Relaxed structures from a DFT study of these cases:
- interstitial N in Al2Ti (Cmmm)
- interstitial N next to a vacancy of Ti in Al2Ti (Cmmm)
- interstitial N next to a vacancy of Al in Al2Ti (Cmmm)

They can include metastable forms and reference structures, such as a clean host or a free molecule. Learned potentials proposed many of the starting structures, and made any amorphous part.

A periodic cell (Al144NTi72), relaxed in r2SCAN:
217
Lattice="-11.747 0 11.9692 11.747 0 11.9692 -11.747 12.0779 0" pbc="T T T"
Al -0.029 0.023 2.005
Al -1.965 2.093 1.997
Al -3.915 3.957 1.997
Al -5.865 6.033 1.995
Al -7.798 8.1 2
Al -9.789 9.994 2.024
Ti -9.789 7.931 3.945
Al -1.965 0.003 3.994
Al 1.958 0.019 3.975
Ti -3.921 1.891 3.992
Ti -0.002 1.894 3.993
Ti -5.872 4.149 3.99
Ti -1.956 4.152 3.991
Al -7.83 6.038 3.984
Al -3.912 6.039 3.993
Ti -5.868 7.927 3.988
Ti -11.747 10.196 3.964
Ti -7.831 10.196 3.964
Al -3.916 0 5.985
Al 0.002 0 5.978
Al 3.913 0 5.978
Al -5.874 2.085 5.985
Al -1.958 2.085 5.984
Al 1.958 2.087 5.985
Al -7.832 3.957 5.981
Al -3.916 3.957 5.985
Al 0 3.957 5.988
Al -9.789 6.045 5.973
Al -5.875 6.04 5.982
Al -1.956 6.04 5.987
Al -11.742 8.125 5.97
Al -7.836 8.125 5.97
Al -3.916 8.123 5.985
Al -13.702 9.993 5.977
Al -9.789 9.996 5.963
Al -5.877 9.993 5.977
Al -5.866 0.003 7.976
Al 1.958 -0.001 7.973
Ti -7.829 1.894 7.976
Ti -3.91 1.891 7.977
Ti 0 1.888 7.978
Ti 3.916 1.888 7.978
Ti -1.959 4.149 7.979
Ti 1.958 4.147 7.983
Ti -9.789 4.157 7.973
Ti -5.875 4.152 7.978
Al -11.745 6.041 7.974
Al -7.833 6.041 7.974
Al -3.92 6.039 7.977
Al -0.001 6.038 7.986
Ti -13.699 7.929 7.974
Ti -9.789 7.93 7.973
Ti -5.879 7.929 7.974
Ti -1.964 7.927 7.981
Ti -15.655 10.189 7.977
Ti -11.742 10.186 7.972
Ti -7.836 10.186 7.972
Ti -3.924 10.189 7.977
Al -13.7 12.076 7.974
Al -5.878 12.076 7.974
Al -7.803 0.023 9.964
Al -3.903 0.002 9.971
Al 7.819 0.002 9.971
Al -9.789 2.08 9.959
Al -5.867 2.093 9.973
Al -1.954 2.083 9.971
Al 1.958 2.08 9.973
Al 5.87 2.083 9.971
Al -11.746 3.953 9.973
Al -7.832 3.953 9.973
Al -3.916 3.957 9.973
Al -0.001 3.951 9.974
Al 3.916 3.951 9.974
Al -13.7 6.039 9.973
Al -9.789 6.036 9.974
Al -5.879 6.039 9.973
Al -1.967 6.033 9.975
Al 1.958 6.026 9.984
Al -15.654 8.119 9.974
Al -11.744 8.121 9.972
Al -7.834 8.121 9.972
Al -3.925 8.119 9.974
Al -0.033 8.1 9.969
Al -17.596 9.993 9.967
Al -13.699 9.993 9.972
Al -9.789 9.992 9.971
Al -5.879 9.993 9.972
Al -1.983 9.993 9.967
Al -11.744 12.075 9.972
Al -7.834 12.075 9.972
Al -9.789 0.016 11.969
Al -5.834 0.029 11.969
Al 9.75 0.029 11.969
Ti -11.749 1.874 11.969
Ti -7.83 1.874 11.969
Ti -3.901 1.897 11.969
Ti 0.001 1.887 11.969
Ti 3.914 1.887 11.969
Ti 7.817 1.897 11.969
Ti -13.703 4.149 11.969
Ti -9.789 4.131 11.969
Ti -5.875 4.149 11.969
Ti -1.962 4.146 11.969
Ti 1.958 4.143 11.969
Ti 5.877 4.146 11.969
Al -15.656 6.036 11.969
Al -11.743 6.034 11.969
Al -7.835 6.034 11.969
Al -3.923 6.036 11.969
Al -0.008 6.028 11.969
Al 3.923 6.028 11.969
Ti -17.617 7.919 11.969
Ti -13.7 7.927 11.969
Ti -9.789 7.927 11.969
Ti -5.878 7.927 11.969
Ti -1.961 7.919 11.969
Ti 1.958 7.91 11.969
N -21.536 10.102 11.969
Ti -19.504 10.222 11.969
Ti -15.657 10.192 11.969
Ti -11.744 10.186 11.969
Ti -7.834 10.186 11.969
Ti -3.922 10.192 11.969
Ti -0.074 10.222 11.969
Al -13.698 12.077 11.969
Al -9.789 12.075 11.969
Al -5.881 12.077 11.969
Al -7.803 0.023 13.974
Al -3.903 0.002 13.968
Al 7.819 0.002 13.968
Al -9.789 2.08 13.979
Al -5.867 2.093 13.966
Al -1.954 2.083 13.967
Al 1.958 2.08 13.966
Al 5.87 2.083 13.967
Al -11.746 3.953 13.965
Al -7.832 3.953 13.965
Al -3.916 3.957 13.966
Al -0.001 3.951 13.964
Al 3.916 3.951 13.964
Al -13.7 6.039 13.966
Al -9.789 6.036 13.964
Al -5.879 6.039 13.966
Al -1.967 6.033 13.964
Al 1.958 6.026 13.954
Al -15.654 8.119 13.965
Al -11.744 8.121 13.967
Al -7.834 8.121 13.967
Al -3.925 8.119 13.965
Al -0.033 8.1 13.97
Al -17.596 9.993 13.972
Al -13.699 9.993 13.966
Al -9.789 9.992 13.967
Al -5.879 9.993 13.966
Al -1.983 9.993 13.972
Al -11.744 12.075 13.967
Al -7.834 12.075 13.967
Al -5.866 0.003 15.963
Al 1.958 -0.001 15.965
Ti -7.829 1.894 15.962
Ti -3.91 1.891 15.962
Ti 0 1.888 15.96
Ti 3.916 1.888 15.96
Ti -1.959 4.149 15.959
Ti 1.958 4.147 15.956
Ti -9.789 4.157 15.965
Ti -5.875 4.152 15.961
Al -11.745 6.041 15.964
Al -7.833 6.041 15.964
Al -3.92 6.039 15.962
Al -0.001 6.038 15.953
Ti -13.699 7.929 15.964
Ti -9.789 7.93 15.965
Ti -5.879 7.929 15.964
Ti -1.964 7.927 15.957
Ti -15.655 10.189 15.962
Ti -11.742 10.186 15.967
Ti -7.836 10.186 15.967
Ti -3.924 10.189 15.962
Al -13.7 12.076 15.965
Al -5.878 12.076 15.965
Al -3.916 0 17.954
Al 0.002 0 17.961
Al 3.913 0 17.961
Al -5.874 2.085 17.953
Al -1.958 2.085 17.955
Al 1.958 2.087 17.953
Al -7.832 3.957 17.958
Al -3.916 3.957 17.954
Al 0 3.957 17.95
Al -9.789 6.045 17.965
Al -5.875 6.04 17.957
Al -1.956 6.04 17.951
Al -11.742 8.125 17.969
Al -7.836 8.125 17.969
Al -3.916 8.123 17.954
Al -13.702 9.993 17.962
Al -9.789 9.996 17.975
Al -5.877 9.993 17.962
Al -1.965 0.003 19.945
Ti -3.921 1.891 19.946
Ti -0.002 1.894 19.945
Ti -5.872 4.149 19.948
Ti -1.956 4.152 19.947
Al -3.912 6.039 19.946
Al 1.958 0.019 19.963
Al -7.83 6.038 19.955
Ti -9.789 7.931 19.994
Ti -5.868 7.927 19.95
Ti -11.747 10.196 19.975
Ti -7.831 10.196 19.975
Al -0.029 0.023 21.933
Al -1.965 2.093 21.942
Al -3.915 3.957 21.942
Al -5.865 6.033 21.944
Al -7.798 8.1 21.938
Al -9.789 9.994 21.915

A periodic cell (Al144NTi71), relaxed in r2SCAN:
216
Lattice="-11.747 0 11.9692 11.747 0 11.9692 -11.747 12.0779 0" pbc="T T T"
Al -0.03 0.019 1.997
Al -1.967 2.088 1.996
Al -3.917 3.956 1.997
Al -5.865 6.042 1.989
Al -7.782 8.082 2.005
Al -9.789 9.926 1.971
Al 1.958 0.005 3.949
Ti -11.739 10.177 3.935
Ti -7.84 10.177 3.935
Ti -3.92 1.89 3.992
Ti -0.002 1.891 3.988
Ti -1.956 4.147 3.989
Ti -5.884 4.154 3.981
Al -7.833 6.042 3.977
Al -3.908 6.032 3.992
Ti -9.789 7.926 3.962
Ti -5.851 7.924 4.001
Al -13.71 12.073 3.988
Al -3.916 0 5.985
Al -5.875 2.084 5.986
Al -1.956 2.084 5.983
Al 1.958 2.083 5.978
Al -7.832 3.955 5.982
Al -3.916 3.953 5.985
Al 0.001 3.955 5.988
Al -9.789 6.041 5.975
Al -5.876 6.033 5.982
Al -1.955 6.033 5.987
Al -11.746 8.124 5.969
Al -7.832 8.124 5.969
Al -3.916 8.121 5.985
Al -13.698 9.994 5.974
Al -9.789 9.993 5.956
Al -5.88 9.994 5.974
Al -11.741 12.071 5.969
Al -7.838 12.071 5.969
Al -1.949 0 7.972
Al 1.958 0 7.969
Al 5.865 0 7.972
Ti -7.83 1.891 7.981
Ti -3.911 1.89 7.977
Ti 0.004 1.889 7.974
Ti 3.912 1.889 7.974
Ti -5.876 4.147 7.981
Ti 1.958 4.146 7.979
Ti -9.789 4.155 7.974
Ti -1.948 4.154 7.988
Al -11.745 6.039 7.975
Al -7.833 6.039 7.975
Al -3.923 6.032 7.977
Al 0.001 6.042 7.992
Ti -13.698 7.929 7.97
Ti -9.789 7.93 7.968
Ti -5.881 7.929 7.97
Ti -1.981 7.924 7.968
Ti -15.65 10.189 7.973
Ti -11.74 10.188 7.971
Ti -7.839 10.188 7.971
Ti -3.928 10.189 7.973
Al -17.615 12.073 7.981
Al -7.801 0.019 9.973
Al -3.9 0.001 9.97
Al 0.005 0.004 9.972
Al 3.911 0.004 9.972
Al 7.816 0.001 9.97
Al -9.789 2.08 9.963
Al -5.864 2.088 9.973
Al -1.948 2.089 9.97
Al 1.958 2.096 9.972
Al 5.863 2.089 9.97
Al -11.746 3.953 9.973
Al -7.832 3.953 9.973
Al -3.914 3.956 9.973
Al 0.008 3.972 9.981
Al 3.908 3.972 9.981
Al -13.697 6.037 9.972
Al -9.789 6.037 9.974
Al -5.881 6.037 9.972
Al -1.966 6.042 9.98
Al 1.958 6.094 10.022
Al -15.645 8.118 9.966
Al -11.743 8.122 9.971
Al -7.836 8.122 9.971
Al -3.934 8.118 9.966
Al -0.05 8.082 9.964
Al -17.589 9.985 9.97
Al -13.695 9.995 9.97
Al -9.789 9.995 9.971
Al -5.884 9.995 9.97
Al -1.989 9.985 9.97
Al -9.789 0.032 11.969
Al -5.827 0.024 11.969
Al -1.947 0.003 11.969
Al 1.958 0.008 11.969
Al 5.863 0.003 11.969
Al 9.743 0.024 11.969
Ti -11.755 1.877 11.969
Ti -7.824 1.877 11.969
Ti -3.899 1.899 11.969
Ti 0.001 1.901 11.969
Ti 3.914 1.901 11.969
Ti 7.815 1.899 11.969
Ti -13.703 4.147 11.969
Ti -9.789 4.134 11.969
Ti -5.876 4.147 11.969
Ti -1.962 4.149 11.969
Ti 5.878 4.149 11.969
Ti 1.958 4.179 11.969
Al -15.653 6.033 11.969
Al -11.743 6.035 11.969
Al -7.835 6.035 11.969
Al -3.926 6.033 11.969
Al 0.031 6.118 11.969
Al 3.884 6.118 11.969
Ti -17.578 7.924 11.969
Ti -13.7 7.927 11.969
Ti -9.789 7.929 11.969
Ti -5.879 7.927 11.969
Ti -2 7.924 11.969
N -21.536 10.118 11.969
Ti -19.519 10.211 11.969
Ti -15.649 10.19 11.969
Ti -11.742 10.19 11.969
Ti -7.836 10.19 11.969
Ti -3.929 10.19 11.969
Ti -0.06 10.211 11.969
Al 1.958 6.094 13.917
Al -7.801 0.019 13.966
Al -3.9 0.001 13.969
Al 0.005 0.004 13.967
Al 3.911 0.004 13.967
Al 7.816 0.001 13.969
Al -9.789 2.08 13.975
Al -5.864 2.088 13.965
Al -1.948 2.089 13.969
Al 1.958 2.096 13.966
Al 5.863 2.089 13.969
Al -11.746 3.953 13.965
Al -7.832 3.953 13.965
Al -3.914 3.956 13.966
Al 0.008 3.972 13.957
Al 3.908 3.972 13.957
Al -13.697 6.037 13.967
Al -9.789 6.037 13.965
Al -5.881 6.037 13.967
Al -1.966 6.042 13.959
Al -15.645 8.118 13.972
Al -11.743 8.122 13.968
Al -7.836 8.122 13.968
Al -3.934 8.118 13.972
Al -0.05 8.082 13.974
Al -17.589 9.985 13.969
Al -13.695 9.995 13.969
Al -9.789 9.995 13.967
Al -5.884 9.995 13.969
Al -1.989 9.985 13.969
Al 0.001 6.042 15.946
Al -1.949 0 15.967
Al 1.958 0 15.969
Al 5.865 0 15.967
Ti -7.83 1.891 15.957
Ti -3.911 1.89 15.961
Ti 0.004 1.889 15.964
Ti 3.912 1.889 15.964
Ti -5.876 4.147 15.958
Ti 1.958 4.146 15.96
Ti -9.789 4.155 15.964
Ti -1.948 4.154 15.95
Al -11.745 6.039 15.964
Al -7.833 6.039 15.964
Al -3.923 6.032 15.961
Ti -13.698 7.929 15.969
Ti -9.789 7.93 15.97
Ti -5.881 7.929 15.969
Ti -1.981 7.924 15.97
Ti -15.65 10.189 15.965
Ti -11.74 10.188 15.967
Ti -7.839 10.188 15.967
Ti -3.928 10.189 15.965
Al -17.615 12.073 15.958
Al -3.916 0 17.954
Al -5.875 2.084 17.952
Al -1.956 2.084 17.955
Al 1.958 2.083 17.961
Al -7.832 3.955 17.957
Al -3.916 3.953 17.954
Al 0.001 3.955 17.951
Al -9.789 6.041 17.964
Al -5.876 6.033 17.956
Al -1.955 6.033 17.951
Al -11.746 8.124 17.969
Al -7.832 8.124 17.969
Al -3.916 8.121 17.954
Al -13.698 9.994 17.964
Al -9.789 9.993 17.982
Al -5.88 9.994 17.964
Al -11.741 12.071 17.97
Al -7.838 12.071 17.97
Ti -3.92 1.89 19.946
Ti -1.956 4.147 19.95
Al -3.908 6.032 19.946
Ti -5.851 7.924 19.937
Al 1.958 0.005 19.989
Ti -0.002 1.891 19.95
Ti -5.884 4.154 19.958
Al -7.833 6.042 19.962
Ti -9.789 7.926 19.977
Ti -11.739 10.177 20.004
Ti -7.84 10.177 20.004
Al -13.71 12.073 19.95
Al -0.03 0.019 21.942
Al -1.967 2.088 21.942
Al -3.917 3.956 21.942
Al -5.865 6.042 21.949
Al -7.782 8.082 21.934
Al -9.789 9.926 21.968

A periodic cell (Al143NTi72), relaxed in r2SCAN:
216
Lattice="-11.747 0 11.9692 11.747 0 11.9692 -11.747 12.0779 0" pbc="T T T"
Al -1.974 2.084 1.998
Al -3.922 3.955 1.995
Al -5.878 6.035 1.999
Al -7.832 8.119 1.999
Al -9.789 10.012 1.961
Al -11.74 12.044 1.958
Ti 0.014 1.875 3.941
Ti -3.922 1.888 3.992
Ti -5.88 4.144 3.997
Ti -1.961 4.148 3.986
Al -7.834 6.034 3.996
Al -3.919 6.036 3.994
Ti -9.789 7.928 3.99
Ti -5.874 7.923 3.994
Ti -11.748 10.177 3.984
Ti -7.83 10.177 3.984
Al -9.789 12.049 3.965
Al -13.7 12.075 3.975
Al -3.916 0 5.985
Al 0.003 0 5.97
Al 3.913 0 5.97
Al -5.881 2.081 5.999
Al -1.951 2.081 5.97
Al 1.958 2.078 5.955
Al -7.838 3.948 6.004
Al 0.006 3.948 5.965
Al -3.916 3.95 5.985
Al -9.789 6.031 5.996
Al -5.876 6.035 5.988
Al -1.955 6.035 5.981
Al -11.747 8.121 5.987
Al -7.832 8.121 5.987
Al -3.916 8.122 5.985
Al -13.704 9.994 5.981
Al -9.789 9.993 5.983
Al -5.874 9.994 5.981
Al -1.954 0.002 7.973
Al 1.958 0.001 7.969
Al 5.87 0.002 7.973
Ti -7.846 1.875 8.028
Ti -3.909 1.888 7.977
Ti 0.005 1.89 7.971
Ti 3.911 1.89 7.971
Ti -9.789 4.142 8.031
Ti -5.871 4.148 7.983
Ti -1.951 4.144 7.972
Ti 1.958 4.143 7.97
Al -11.747 6.04 7.984
Al -7.831 6.04 7.984
Al -3.913 6.036 7.975
Al 0.003 6.034 7.973
Ti -13.707 7.929 7.978
Ti -9.789 7.933 7.979
Ti -5.872 7.929 7.978
Ti -1.958 7.923 7.976
Ti -15.659 10.189 7.978
Ti -11.748 10.191 7.976
Ti -7.83 10.191 7.976
Ti -3.919 10.189 7.978
Al -17.625 12.075 7.995
Al -3.909 -0.001 9.973
Al 0.002 0.003 9.971
Al 3.914 0.003 9.971
Al 7.825 -0.001 9.973
Al -9.789 2.027 10.007
Al -5.857 2.084 9.971
Al -1.954 2.083 9.973
Al 1.958 2.083 9.97
Al 5.87 2.083 9.973
Al -11.772 3.983 9.97
Al -7.807 3.983 9.97
Al -3.909 3.955 9.974
Al 0.003 3.954 9.971
Al 3.913 3.954 9.971
Al -13.713 6.046 9.974
Al -5.866 6.046 9.974
Al -1.953 6.035 9.971
Al 1.958 6.036 9.973
Al -9.789 6.064 9.979
Al -15.663 8.12 9.97
Al -11.749 8.132 9.973
Al -7.829 8.132 9.973
Al -3.915 8.12 9.97
Al 0.001 8.119 9.97
Al -17.613 9.986 9.973
Al -13.704 9.996 9.971
Al -9.789 10 9.971
Al -5.874 9.996 9.971
Al -1.966 9.986 9.973
Al -19.585 12.044 10.011
Al -1.955 0.002 11.969
Al 1.958 0.003 11.969
Al 5.871 0.002 11.969
Ti -11.774 1.903 11.969
Ti -7.804 1.903 11.969
Ti -3.92 1.882 11.969
Ti 0.002 1.89 11.969
Ti 3.914 1.89 11.969
Ti 7.835 1.882 11.969
N -9.789 2.036 11.969
Ti -1.953 4.148 11.969
Ti 1.958 4.146 11.969
Ti 5.869 4.148 11.969
Ti -13.706 4.16 11.969
Ti -9.789 4.209 11.969
Ti -5.873 4.16 11.969
Al -15.668 6.038 11.969
Al -3.91 6.038 11.969
Al 0.005 6.039 11.969
Al 3.911 6.039 11.969
Al -11.758 6.063 11.969
Al -7.82 6.063 11.969
Ti -17.621 7.919 11.969
Ti -13.715 7.937 11.969
Ti -9.789 7.944 11.969
Ti -5.863 7.937 11.969
Ti -1.958 7.919 11.969
Ti 1.958 7.946 11.969
Ti -19.549 10.159 11.969
Ti -15.656 10.183 11.969
Ti -11.747 10.193 11.969
Ti -7.831 10.193 11.969
Ti -3.922 10.183 11.969
Ti -0.03 10.159 11.969
Al -17.614 12.056 11.969
Al -1.965 12.056 11.969
Al -9.789 2.027 13.931
Al -19.585 12.044 13.927
Al -3.909 -0.001 13.965
Al 0.002 0.003 13.968
Al 3.914 0.003 13.968
Al 7.825 -0.001 13.965
Al -5.857 2.084 13.967
Al -1.954 2.083 13.966
Al 1.958 2.083 13.969
Al 5.87 2.083 13.966
Al -11.772 3.983 13.968
Al -7.807 3.983 13.968
Al -3.909 3.955 13.964
Al 0.003 3.954 13.968
Al 3.913 3.954 13.968
Al -13.713 6.046 13.965
Al -5.866 6.046 13.965
Al -1.953 6.035 13.968
Al 1.958 6.036 13.966
Al -9.789 6.064 13.959
Al -15.663 8.12 13.968
Al -11.749 8.132 13.966
Al -7.829 8.132 13.966
Al -3.915 8.12 13.968
Al 0.001 8.119 13.968
Al -17.613 9.986 13.965
Al -13.704 9.996 13.967
Al -9.789 10 13.968
Al -5.874 9.996 13.967
Al -1.966 9.986 13.965
Ti -7.846 1.875 15.911
Ti -9.789 4.142 15.907
Al -17.625 12.075 15.944
Al -1.954 0.002 15.966
Al 1.958 0.001 15.969
Al 5.87 0.002 15.966
Ti -3.909 1.888 15.962
Ti 0.005 1.89 15.968
Ti 3.911 1.89 15.968
Ti -5.871 4.148 15.955
Ti -1.951 4.144 15.967
Ti 1.958 4.143 15.969
Al -11.747 6.04 15.954
Al -7.831 6.04 15.954
Al -3.913 6.036 15.964
Al 0.003 6.034 15.966
Ti -13.707 7.929 15.961
Ti -9.789 7.933 15.959
Ti -5.872 7.929 15.961
Ti -1.958 7.923 15.963
Ti -15.659 10.189 15.96
Ti -11.748 10.191 15.962
Ti -7.83 10.191 15.962
Ti -3.919 10.189 15.96
Al -5.881 2.081 17.939
Al -7.838 3.948 17.934
Al -9.789 6.031 17.942
Al -3.916 0 17.954
Al 0.003 0 17.969
Al 3.913 0 17.969
Al -1.951 2.081 17.968
Al 1.958 2.078 17.983
Al 0.006 3.948 17.974
Al -3.916 3.95 17.954
Al -5.876 6.035 17.95
Al -1.955 6.035 17.958
Al -11.747 8.121 17.952
Al -7.832 8.121 17.952
Al -3.916 8.122 17.954
Al -13.704 9.994 17.958
Al -9.789 9.993 17.956
Al -5.874 9.994 17.958
Ti -3.922 1.888 19.946
Ti -5.88 4.144 19.941
Al -7.834 6.034 19.942
Al -3.919 6.036 19.944
Ti -9.789 7.928 19.949
Ti -5.874 7.923 19.945
Ti 0.014 1.875 19.997
Ti -1.961 4.148 19.952
Ti -11.748 10.177 19.954
Ti -7.83 10.177 19.954
Al -9.789 12.049 19.974
Al -13.7 12.075 19.964
Al -1.974 2.084 21.941
Al -3.922 3.955 21.944
Al -5.878 6.035 21.94
Al -7.832 8.119 21.94
Al -9.789 10.012 21.977
Al -11.74 12.044 21.98

A periodic cell (Al143NTi72), relaxed in r2SCAN:
216
Lattice="-11.747 0 11.9692 11.747 0 11.9692 -11.747 12.0779 0" pbc="T T T"
Al 0.091 0 1.943
Al -1.949 2.077 1.992
Al -3.913 3.947 1.998
Al -5.871 6.022 2
Al -7.828 8.085 2.011
Al -9.805 9.95 1.983
Ti -7.841 10.195 3.943
Al -1.948 0 3.97
Al 1.939 0 3.985
Ti -3.913 1.887 3.992
Ti -0.001 1.89 3.983
Ti -5.874 4.14 3.998
Ti -1.96 4.15 3.992
Al -7.831 6.028 3.994
Al -3.914 6.033 3.994
Ti -9.792 7.922 3.988
Ti -5.87 7.92 3.99
Ti -11.748 10.188 3.983
Al -3.918 0 5.987
Al -0.004 0 5.98
Al 3.918 0 5.961
Al -5.878 2.079 6.001
Al -1.957 2.081 5.982
Al 1.959 2.08 5.971
Al -7.831 3.95 5.995
Al -3.916 3.953 5.987
Al -0.001 3.953 5.981
Al -9.79 6.039 5.985
Al -5.873 6.039 5.985
Al -1.957 6.039 5.985
Al -11.748 8.125 5.981
Al -7.831 8.127 5.974
Al -3.916 8.125 5.983
Al -13.704 9.997 5.982
Al -9.788 9.997 5.971
Al -5.878 9.999 5.968
Al -5.878 0 8.023
Al -1.956 0 7.976
Al 1.959 0 7.97
Al 5.874 0 7.974
Ti -7.841 1.883 8.026
Ti -3.916 1.888 7.981
Ti 0 1.889 7.976
Ti 3.917 1.885 7.973
Ti 1.959 4.14 7.97
Ti -9.792 4.156 7.982
Ti -5.87 4.158 7.979
Ti -1.956 4.15 7.978
Al -11.748 6.045 7.977
Al -7.831 6.05 7.975
Al -3.914 6.045 7.975
Al -0.001 6.033 7.977
Ti -13.703 7.927 7.978
Ti -9.788 7.938 7.97
Ti -5.874 7.938 7.972
Ti -1.96 7.928 7.977
Ti -15.663 10.19 7.981
Ti -11.747 10.189 7.976
Ti -7.83 10.193 7.973
Ti -3.913 10.191 7.978
Al -7.961 0 10.032
Al -3.92 0 9.966
Al -0.002 0 9.972
Al 3.917 0 9.971
Al 7.836 0 9.976
Al -9.805 2.128 9.987
Al -5.86 2.111 9.963
Al -1.96 2.084 9.972
Al 1.958 2.079 9.971
Al 5.876 2.079 9.973
Al 0 3.949 9.972
Al 3.916 3.946 9.97
Al -11.756 3.97 9.969
Al -7.828 3.992 9.958
Al -3.91 3.964 9.971
Al -13.705 6.041 9.972
Al -1.958 6.037 9.972
Al 1.957 6.023 9.971
Al -9.79 6.054 9.971
Al -5.871 6.056 9.969
Al -15.657 8.114 9.971
Al -11.747 8.128 9.972
Al -7.831 8.132 9.97
Al -3.913 8.131 9.971
Al -0.009 8.108 9.969
Al -17.607 9.967 9.963
Al -13.707 9.993 9.972
Al -9.789 9.999 9.971
Al -5.871 9.999 9.973
Al -1.949 10.001 9.977
N -7.759 0 11.969
Al -5.806 0 11.969
Al -1.968 0 11.969
Al 1.956 0 11.969
Al 5.877 0 11.969
Al 9.823 0 11.969
Ti -11.753 1.923 11.969
Ti -3.924 1.901 11.969
Ti -0.004 1.886 11.969
Ti 3.916 1.886 11.969
Ti 7.843 1.884 11.969
Ti -7.797 1.998 11.969
Ti -1.961 4.15 11.969
Ti 1.957 4.139 11.969
Ti 5.876 4.14 11.969
Ti -13.701 4.153 11.969
Ti -9.797 4.162 11.969
Ti -5.865 4.179 11.969
Al -15.659 6.028 11.969
Al -11.747 6.048 11.969
Al -3.912 6.05 11.969
Al 0 6.03 11.969
Al 3.914 6.024 11.969
Al -7.833 6.054 11.969
Ti -17.612 7.898 11.969
Ti -13.708 7.928 11.969
Ti -9.79 7.938 11.969
Ti -5.871 7.938 11.969
Ti -1.954 7.925 11.969
Ti 1.95 7.916 11.969
Ti -19.544 10.08 11.969
Ti -15.671 10.176 11.969
Ti -11.751 10.192 11.969
Ti -7.831 10.192 11.969
Ti -3.904 10.194 11.969
Ti -0.006 10.155 11.969
Al -7.961 0 13.907
Al -3.92 0 13.973
Al -0.002 0 13.967
Al 3.917 0 13.968
Al 7.836 0 13.963
Al -9.805 2.128 13.952
Al -5.86 2.111 13.976
Al -1.96 2.084 13.966
Al 1.958 2.079 13.967
Al 5.876 2.079 13.965
Al 0 3.949 13.966
Al 3.916 3.946 13.968
Al -11.756 3.97 13.97
Al -7.828 3.992 13.98
Al -3.91 3.964 13.967
Al -13.705 6.041 13.967
Al -1.958 6.037 13.967
Al 1.957 6.023 13.967
Al -9.79 6.054 13.967
Al -5.871 6.056 13.969
Al -15.657 8.114 13.967
Al -11.747 8.128 13.966
Al -7.831 8.132 13.968
Al -3.913 8.131 13.967
Al -0.009 8.108 13.97
Al -17.607 9.967 13.976
Al -13.707 9.993 13.966
Al -9.789 9.999 13.967
Al -5.871 9.999 13.965
Al -1.949 10.001 13.962
Al -5.878 0 15.916
Ti -7.841 1.883 15.912
Al -1.956 0 15.962
Al 1.959 0 15.968
Al 5.874 0 15.965
Ti -3.916 1.888 15.958
Ti 0 1.889 15.962
Ti 3.917 1.885 15.965
Ti 1.959 4.14 15.968
Ti -9.792 4.156 15.957
Ti -5.87 4.158 15.96
Ti -1.956 4.15 15.96
Al -11.748 6.045 15.961
Al -7.831 6.05 15.963
Al -3.914 6.045 15.964
Al -0.001 6.033 15.961
Ti -13.703 7.927 15.96
Ti -9.788 7.938 15.968
Ti -5.874 7.938 15.967
Ti -1.96 7.928 15.962
Ti -15.663 10.19 15.958
Ti -11.747 10.189 15.962
Ti -7.83 10.193 15.965
Ti -3.913 10.191 15.961
Al -5.878 2.079 17.938
Al -7.831 3.95 17.943
Al -3.918 0 17.951
Al -0.004 0 17.959
Al 3.918 0 17.977
Al -1.957 2.081 17.956
Al 1.959 2.08 17.968
Al -3.916 3.953 17.952
Al -0.001 3.953 17.957
Al -9.79 6.039 17.954
Al -5.873 6.039 17.954
Al -1.957 6.039 17.954
Al -11.748 8.125 17.957
Al -7.831 8.127 17.964
Al -3.916 8.125 17.956
Al -13.704 9.997 17.956
Al -9.788 9.997 17.968
Al -5.878 9.999 17.97
Ti -3.913 1.887 19.947
Ti -5.874 4.14 19.941
Ti -1.96 4.15 19.946
Al -7.831 6.028 19.945
Al -3.914 6.033 19.944
Ti -5.87 7.92 19.948
Al -1.948 0 19.969
Al 1.939 0 19.954
Ti -0.001 1.89 19.955
Ti -9.792 7.922 19.951
Ti -11.748 10.188 19.955
Ti -7.841 10.195 19.995
Al -1.949 2.077 21.946
Al -3.913 3.947 21.941
Al -5.871 6.022 21.939
Al -7.828 8.085 21.928
Al 0.091 0 21.996
Al -9.805 9.95 21.956
